Relaxed structures from a DFT study of Si on As's site at the Ga core of the perfect 60° dislocation in GaAs (F-43m)

They can include metastable forms and reference structures, such as a clean host or a free molecule. Learned potentials proposed many of the starting structures, and made any amorphous part.

The defect in the dipole's cell (As287Ga288Si, charge -1), relaxed in r2SCAN:
576
Lattice="18.9511 -19.7375 -0.8986 22.6495 19.7375 0.508 0 0 16.0337" pbc="T T T"
As 24.824 -0.433 -0.228
As 23.017 -3.707 0.012
Ga 18.336 -2.876 -0.002
Ga 25.323 -2.868 0.014
Ga 23.182 -6.169 0.141
As 16.101 -3.753 0.087
As 20.645 -16.86 0.211
Ga 23.025 -16.026 0.208
As 23.189 -13.558 0.237
As 25.607 -10.275 0.231
Ga 20.928 -9.45 0.223
As 20.875 -6.99 0.163
As 27.96 -6.922 0.207
Ga 16.268 -6.192 0.224
As 30.339 -3.436 0.19
Ga 16.125 -16.034 0.27
As 16.277 -13.579 0.328
Ga 25.554 -12.767 0.252
Ga 18.581 -12.739 0.267
As 18.625 -10.283 0.268
Ga 27.954 -9.442 0.271
Ga 30.304 -5.995 0.273
Ga 14.069 -9.478 0.387
As 14.012 -7.056 0.392
Ga 11.643 -3.018 0.418
As 11.137 -0.644 0.385
As 11.786 -10.287 0.513
Ga 32.882 -2.741 0.495
Ga 9.471 -6.37 0.623
As 7.16 -7.05 0.727
As 9.47 -3.987 0.746
As 40.427 -0.436 0.666
As 33.505 -0.317 0.738
Ga 35.916 0.446 0.695
As 36.463 2.871 0.839
Ga 5.167 -2.856 0.878
Ga 1.197 0.441 1.049
Ga 32.138 3.971 1.009
Ga 34.444 7.045 0.962
As 5.708 -0.44 1.075
Ga 8.132 0.33 1.069
As 8.821 2.742 1.139
As 29.903 3.112 1.143
As 32.132 6.36 1.061
Ga 27.555 7.077 1.242
Ga 29.81 10.279 1.166
Ga 11.357 3.451 1.265
As 11.315 6.001 1.25
Ga 13.654 6.923 1.326
As 13.66 9.444 1.275
As 27.521 9.497 1.259
Ga 16.016 10.258 1.349
Ga 22.898 10.258 1.35
Ga 25.322 13.589 1.342
Ga 25.441 3.752 1.412
As 18.419 6.149 1.406
As 25.308 6.193 1.353
Ga 20.713 7.065 1.403
Si 20.67 9.444 1.377
As 23.037 12.727 1.382
As 16.072 12.753 1.355
Ga 18.441 13.546 1.398
As 25.505 16.042 1.422
As 14.443 -0.546 1.544
As 16.25 2.832 1.462
As 23.21 2.862 1.504
Ga 18.55 3.697 1.49
As 18.623 16.017 1.46
Ga 20.996 16.861 1.467
Ga 16.672 0.387 1.667
Ga 23.62 0.428 1.732
As 21.364 -0.438 1.75
As 28.275 -0.357 1.774
As 19.52 -3.714 2.025
Ga 21.795 -2.876 1.986
As 26.606 -3.656 2.063
Ga 14.931 -2.929 2.073
Ga 28.951 -2.77 2.121
Ga 30.27 0.906 2.066
Ga 19.538 -16.022 2.224
Ga 22.04 -12.733 2.242
As 22.093 -10.267 2.229
Ga 24.424 -9.452 2.225
As 17.422 -7.011 2.228
As 24.39 -6.976 2.161
Ga 19.699 -6.168 2.159
Ga 26.718 -6.137 2.186
As 17.202 -16.881 2.261
As 19.711 -13.563 2.264
Ga 15.182 -12.727 2.347
As 29.118 -10.32 2.294
Ga 17.484 -9.457 2.277
As 31.479 -6.889 2.308
As 15.201 -10.293 2.376
Ga 12.869 -6.264 2.414
As 12.749 -3.852 2.401
Ga 10.638 -9.52 2.54
Ga 33.862 -6.129 2.451
As 34.018 -3.64 2.506
As 10.613 -7.122 2.599
Ga 36.457 -2.864 2.569
As 36.972 -0.43 2.688
Ga 39.354 0.421 2.679
Ga 6.069 -6.21 2.756
Ga 8.458 -3.095 2.793
Ga 32.572 0.731 2.785
As 6.157 -3.777 2.856
Ga 35.464 3.792 2.863
As 35.541 6.214 2.944
As 2.269 -0.416 3.048
As 33.173 3.087 2.981
As 9.048 -0.728 3.096
Ga 4.646 0.435 3.078
As 5.203 2.863 3.108
Ga 7.652 3.619 3.138
Ga 30.994 7.117 3.089
As 30.965 9.518 3.147
Ga 28.759 3.907 3.165
As 7.759 6.111 3.162
As 28.717 6.313 3.227
Ga 10.14 6.888 3.233
As 12.668 2.706 3.307
As 24.115 9.465 3.334
Ga 19.547 10.236 3.314
Ga 12.49 10.315 3.257
Ga 26.388 10.3 3.284
As 26.424 12.739 3.327
Ga 13.144 0.235 3.425
As 26.597 2.916 3.422
Ga 14.989 3.64 3.421
As 14.882 6.124 3.354
As 21.877 6.154 3.399
Ga 17.214 6.976 3.385
Ga 24.148 7.018 3.363
As 17.188 9.452 3.37
As 19.568 12.718 3.408
Ga 21.894 13.555 3.384
Ga 24.428 16.887 3.44
As 19.768 2.861 3.519
Ga 22.043 3.714 3.497
As 22.096 16.019 3.462
As 17.899 -0.444 3.719
Ga 20.158 0.419 3.712
Ga 27.043 0.501 3.724
As 24.824 -0.432 3.78
As 23.016 -3.706 4.02
Ga 18.336 -2.876 4.007
Ga 25.322 -2.867 4.022
Ga 23.182 -6.169 4.149
As 16.101 -3.753 4.095
As 20.645 -16.859 4.22
Ga 23.025 -16.026 4.216
As 23.189 -13.558 4.245
As 25.606 -10.275 4.239
Ga 20.928 -9.45 4.231
As 20.875 -6.99 4.172
As 27.959 -6.921 4.215
Ga 16.268 -6.192 4.232
As 30.339 -3.436 4.198
Ga 16.125 -16.034 4.278
As 16.277 -13.579 4.336
Ga 25.554 -12.767 4.261
Ga 18.581 -12.739 4.275
As 18.624 -10.283 4.276
Ga 27.954 -9.441 4.279
Ga 30.304 -5.994 4.28
Ga 14.07 -9.478 4.396
As 14.012 -7.056 4.4
Ga 11.644 -3.018 4.427
As 11.138 -0.643 4.396
As 11.787 -10.286 4.521
Ga 32.881 -2.74 4.503
Ga 9.473 -6.369 4.632
As 7.162 -7.05 4.735
As 40.427 -0.436 4.675
As 33.504 -0.317 4.746
Ga 35.916 0.447 4.703
As 9.47 -3.987 4.755
As 36.463 2.871 4.847
Ga 5.165 -2.86 4.886
Ga 32.139 3.971 5.017
Ga 34.445 7.046 4.97
As 5.707 -0.443 5.083
Ga 8.132 0.328 5.077
Ga 1.197 0.441 5.058
As 8.821 2.742 5.147
As 32.132 6.36 5.069
As 29.904 3.111 5.151
Ga 29.816 10.279 5.176
Ga 11.357 3.45 5.273
As 11.315 6.001 5.259
Ga 13.654 6.923 5.333
Ga 27.559 7.076 5.25
As 13.653 9.444 5.287
As 27.528 9.495 5.269
Ga 22.968 10.268 5.348
Ga 25.324 13.582 5.347
Ga 25.445 3.747 5.421
As 18.411 6.159 5.41
As 25.312 6.19 5.359
Ga 20.722 6.993 5.4
As 20.658 9.451 5.378
Ga 16.003 10.264 5.351
As 23.023 12.731 5.384
As 16.066 12.757 5.364
Ga 18.43 13.557 5.4
As 25.5 16.037 5.429
As 16.256 2.838 5.469
As 23.213 2.857 5.514
Ga 18.559 3.696 5.496
As 18.62 16.024 5.471
Ga 20.996 16.862 5.474
As 14.446 -0.542 5.553
Ga 16.675 0.391 5.675
Ga 23.622 0.423 5.743
As 21.365 -0.438 5.758
As 28.276 -0.357 5.781
As 19.52 -3.714 6.033
Ga 21.795 -2.877 5.994
As 26.606 -3.656 6.071
Ga 14.933 -2.926 6.081
Ga 28.951 -2.77 6.13
Ga 30.27 0.905 6.075
Ga 19.537 -16.022 6.232
As 22.093 -10.267 6.238
Ga 24.423 -9.452 6.233
As 17.422 -7.011 6.237
As 24.39 -6.976 6.17
Ga 19.7 -6.168 6.168
Ga 26.718 -6.137 6.194
As 17.201 -16.881 6.269
As 19.71 -13.562 6.272
Ga 22.04 -12.733 6.25
As 29.115 -10.32 6.304
Ga 17.485 -9.457 6.285
As 31.477 -6.888 6.317
Ga 15.183 -12.726 6.355
As 15.201 -10.292 6.384
Ga 12.87 -6.263 6.422
As 12.751 -3.85 6.41
Ga 10.642 -9.52 6.55
Ga 33.858 -6.126 6.461
As 34.016 -3.638 6.515
As 10.614 -7.121 6.608
Ga 36.454 -2.86 6.58
As 36.97 -0.428 6.698
Ga 39.353 0.422 6.688
Ga 6.07 -6.21 6.763
Ga 8.458 -3.096 6.802
Ga 32.573 0.731 6.794
As 6.156 -3.778 6.865
Ga 35.465 3.793 6.871
As 33.174 3.087 6.989
As 35.541 6.215 6.952
As 9.047 -0.729 7.104
As 2.269 -0.417 7.056
Ga 4.647 0.434 7.086
As 5.203 2.862 7.117
Ga 7.652 3.618 7.146
Ga 30.997 7.116 7.098
Ga 28.762 3.905 7.173
As 7.759 6.111 7.171
As 28.72 6.311 7.236
Ga 10.139 6.888 7.242
As 30.969 9.518 7.157
As 12.669 2.707 7.316
Ga 12.486 10.316 7.268
Ga 26.392 10.302 7.286
As 26.423 12.739 7.336
Ga 13.145 0.236 7.434
As 26.599 2.914 7.43
Ga 14.992 3.64 7.43
As 14.882 6.125 7.362
As 21.883 6.161 7.417
Ga 17.214 6.968 7.401
Ga 24.162 7.008 7.369
As 17.182 9.445 7.369
As 24.111 9.456 7.353
Ga 19.519 10.256 7.384
As 19.57 12.726 7.406
Ga 21.9 13.557 7.399
Ga 24.429 16.885 7.449
As 19.768 2.862 7.528
Ga 22.043 3.709 7.5
As 22.095 16.019 7.469
As 17.9 -0.443 7.728
Ga 20.16 0.417 7.72
Ga 27.045 0.499 7.733
As 24.825 -0.434 7.79
As 23.017 -3.707 8.029
Ga 18.337 -2.875 8.015
Ga 25.323 -2.869 8.032
As 16.101 -3.751 8.103
As 20.645 -16.86 8.228
Ga 23.024 -16.027 8.224
As 25.605 -10.275 8.248
Ga 20.928 -9.45 8.24
As 20.875 -6.99 8.18
As 27.958 -6.922 8.223
Ga 16.269 -6.191 8.241
Ga 23.182 -6.17 8.158
As 30.338 -3.436 8.206
Ga 16.125 -16.033 8.286
As 16.277 -13.578 8.345
As 23.189 -13.559 8.254
Ga 25.553 -12.767 8.269
Ga 18.581 -12.738 8.284
As 18.624 -10.283 8.285
Ga 27.951 -9.442 8.287
Ga 30.302 -5.994 8.29
Ga 14.072 -9.477 8.404
As 14.013 -7.056 8.408
Ga 11.644 -3.017 8.435
As 11.138 -0.643 8.402
As 11.789 -10.286 8.53
Ga 32.88 -2.739 8.512
Ga 9.473 -6.37 8.64
As 7.161 -7.05 8.744
As 40.426 -0.437 8.682
Ga 35.915 0.45 8.712
As 9.47 -3.987 8.763
As 33.504 -0.316 8.754
Ga 5.166 -2.86 8.895
As 36.462 2.874 8.856
Ga 32.14 3.971 9.025
Ga 34.446 7.046 8.979
As 5.707 -0.443 9.092
Ga 8.133 0.329 9.086
Ga 1.197 0.44 9.066
As 32.134 6.359 9.078
As 8.822 2.742 9.156
As 29.905 3.11 9.159
Ga 29.814 10.279 9.182
Ga 11.359 3.451 9.282
As 11.316 6.002 9.267
Ga 13.656 6.923 9.344
Ga 27.563 7.075 9.258
As 13.658 9.445 9.292
As 27.524 9.495 9.275
Ga 25.447 3.744 9.429
As 18.408 6.155 9.424
As 25.315 6.188 9.37
Ga 20.718 6.983 9.42
As 20.669 9.443 9.394
Ga 16.008 10.266 9.366
Ga 22.975 10.275 9.368
As 23.025 12.734 9.398
As 16.065 12.758 9.372
Ga 18.429 13.552 9.415
Ga 25.328 13.583 9.358
As 25.5 16.037 9.438
As 16.255 2.838 9.479
As 23.213 2.861 9.521
Ga 18.56 3.691 9.508
As 18.621 16.02 9.477
Ga 20.996 16.86 9.484
As 14.446 -0.542 9.561
Ga 16.676 0.39 9.684
Ga 23.621 0.424 9.749
As 21.365 -0.438 9.767
As 28.277 -0.358 9.791
As 19.521 -3.714 10.042
Ga 21.796 -2.878 10.003
As 26.606 -3.658 10.08
Ga 14.933 -2.926 10.089
Ga 28.952 -2.771 10.139
Ga 30.271 0.904 10.084
Ga 19.537 -16.022 10.24
As 22.093 -10.267 10.246
Ga 24.423 -9.453 10.242
As 17.422 -7.011 10.245
As 24.39 -6.976 10.178
Ga 19.7 -6.168 10.176
Ga 26.718 -6.138 10.203
As 17.201 -16.881 10.277
As 19.71 -13.563 10.28
Ga 22.04 -12.733 10.258
As 29.115 -10.32 10.309
Ga 17.485 -9.457 10.294
As 31.477 -6.889 10.324
Ga 15.183 -12.726 10.364
As 15.201 -10.292 10.394
Ga 12.87 -6.262 10.43
As 12.75 -3.85 10.418
Ga 33.858 -6.126 10.473
As 34.016 -3.638 10.522
Ga 10.641 -9.519 10.556
As 10.614 -7.121 10.616
Ga 36.454 -2.861 10.587
As 36.971 -0.428 10.704
Ga 39.353 0.422 10.696
Ga 6.07 -6.211 10.773
Ga 8.458 -3.096 10.81
Ga 32.573 0.731 10.803
As 6.156 -3.778 10.874
Ga 35.465 3.793 10.881
As 33.174 3.087 10.998
As 35.541 6.215 10.962
As 9.048 -0.729 11.113
As 2.269 -0.417 11.064
Ga 4.646 0.434 11.094
As 5.203 2.862 11.125
Ga 30.997 7.116 11.105
Ga 7.652 3.618 11.155
Ga 28.762 3.904 11.181
As 7.759 6.111 11.179
As 28.72 6.311 11.244
As 30.969 9.517 11.162
As 12.669 2.707 11.325
Ga 10.139 6.888 11.251
Ga 12.486 10.316 11.275
Ga 26.392 10.302 11.297
As 26.423 12.739 11.347
Ga 13.145 0.236 11.443
As 26.6 2.914 11.44
Ga 14.992 3.639 11.441
As 14.882 6.124 11.373
As 21.884 6.161 11.432
Ga 17.214 6.968 11.42
Ga 24.162 7.007 11.379
As 17.181 9.445 11.381
As 24.112 9.456 11.368
Ga 19.518 10.256 11.402
As 19.57 12.726 11.418
Ga 21.9 13.556 11.417
As 19.768 2.861 11.539
Ga 22.043 3.708 11.51
As 22.095 16.019 11.479
Ga 24.429 16.885 11.459
As 17.9 -0.443 11.737
Ga 20.16 0.417 11.73
Ga 27.045 0.499 11.741
As 24.826 -0.435 11.796
As 23.017 -3.707 12.038
Ga 18.337 -2.876 12.024
Ga 25.324 -2.87 12.039
As 16.101 -3.752 12.112
As 20.645 -16.86 12.236
Ga 23.025 -16.026 12.233
Ga 20.928 -9.451 12.249
As 20.875 -6.99 12.189
As 27.96 -6.922 12.232
Ga 16.268 -6.191 12.249
Ga 23.182 -6.17 12.167
As 30.339 -3.436 12.215
Ga 16.125 -16.034 12.295
As 23.189 -13.558 12.262
Ga 25.554 -12.767 12.277
Ga 18.581 -12.739 12.292
As 18.625 -10.283 12.293
As 25.607 -10.275 12.256
Ga 27.954 -9.442 12.296
Ga 30.304 -5.995 12.299
As 16.277 -13.579 12.353
Ga 14.07 -9.477 12.413
As 14.013 -7.056 12.417
Ga 11.644 -3.017 12.443
As 11.138 -0.642 12.412
As 11.787 -10.286 12.538
Ga 32.881 -2.741 12.522
Ga 9.473 -6.369 12.648
As 40.427 -0.436 12.69
Ga 35.916 0.447 12.721
As 7.162 -7.05 12.752
As 9.47 -3.987 12.772
As 33.505 -0.317 12.763
Ga 5.165 -2.861 12.904
As 36.463 2.871 12.864
Ga 32.139 3.971 13.034
Ga 34.445 7.046 12.988
As 5.706 -0.443 13.1
Ga 8.131 0.328 13.094
Ga 1.197 0.441 13.075
As 32.133 6.36 13.087
As 8.821 2.741 13.164
As 29.904 3.111 13.169
Ga 29.816 10.279 13.189
Ga 11.357 3.45 13.291
As 11.315 6.001 13.275
Ga 27.56 7.075 13.266
As 13.653 9.444 13.297
As 27.528 9.495 13.282
Ga 25.445 3.747 13.437
As 18.411 6.158 13.439
As 25.313 6.19 13.381
Ga 13.653 6.922 13.354
Ga 20.722 6.991 13.439
As 20.659 9.45 13.407
Ga 16.002 10.263 13.381
Ga 22.968 10.267 13.388
As 23.023 12.731 13.413
As 16.066 12.756 13.38
Ga 18.43 13.555 13.431
Ga 25.323 13.581 13.37
As 25.5 16.036 13.448
As 16.255 2.838 13.489
As 23.213 2.856 13.528
Ga 18.559 3.696 13.52
As 18.62 16.023 13.483
Ga 20.996 16.861 13.495
As 14.446 -0.542 13.57
Ga 16.675 0.391 13.693
As 21.365 -0.439 13.776
As 28.276 -0.357 13.799
Ga 23.622 0.423 13.756
Ga 21.796 -2.878 14.011
As 19.52 -3.715 14.05
As 26.606 -3.657 14.089
Ga 14.932 -2.927 14.098
Ga 28.952 -2.771 14.147
Ga 30.27 0.905 14.092
Ga 19.538 -16.022 14.249
As 24.39 -6.976 14.187
Ga 19.699 -6.168 14.185
Ga 26.718 -6.137 14.212
As 17.202 -16.881 14.286
As 19.711 -13.563 14.289
Ga 22.04 -12.733 14.267
As 22.093 -10.267 14.255
As 29.118 -10.32 14.319
Ga 17.485 -9.457 14.302
Ga 24.424 -9.453 14.25
As 17.422 -7.011 14.254
As 31.479 -6.889 14.334
Ga 15.182 -12.727 14.372
As 15.201 -10.293 14.402
Ga 12.87 -6.263 14.439
As 12.75 -3.851 14.426
Ga 33.862 -6.129 14.483
As 34.018 -3.64 14.532
Ga 10.639 -9.52 14.566
As 10.613 -7.121 14.625
Ga 36.456 -2.864 14.597
As 36.972 -0.43 14.713
Ga 39.354 0.421 14.704
Ga 6.069 -6.21 14.781
Ga 8.458 -3.096 14.818
Ga 32.573 0.731 14.811
As 6.157 -3.778 14.882
Ga 35.464 3.792 14.889
As 33.173 3.087 15.007
As 35.541 6.214 14.97
As 9.047 -0.728 15.121
As 2.269 -0.416 15.073
Ga 4.646 0.435 15.103
As 5.203 2.863 15.133
Ga 30.994 7.117 15.115
Ga 7.652 3.619 15.163
Ga 28.759 3.907 15.19
As 7.759 6.111 15.187
As 30.966 9.518 15.173
As 12.667 2.705 15.333
As 28.717 6.313 15.254
Ga 10.14 6.888 15.259
Ga 12.49 10.314 15.285
Ga 26.389 10.3 15.3
As 26.597 2.916 15.449
Ga 14.989 3.639 15.449
As 14.882 6.124 15.38
Ga 17.212 6.976 15.435
Ga 24.148 7.017 15.385
As 17.186 9.451 15.378
As 24.117 9.464 15.385
As 19.568 12.715 15.418
As 26.424 12.739 15.356
Ga 21.892 13.554 15.433
Ga 13.144 0.235 15.451
As 19.768 2.861 15.548
Ga 22.043 3.713 15.513
As 21.877 6.156 15.45
Ga 19.546 10.229 15.472
As 22.096 16.018 15.487
Ga 24.428 16.886 15.468
As 17.899 -0.444 15.745
Ga 20.158 0.419 15.738
Ga 27.043 0.501 15.75
